Simulation summary

## half-Heusler RuNbSb (F-43m), (110) surface plane, 8.7 Å film
DFT (r2SCAN) results
conduction band minimum below the vacuum level: 4.1 eV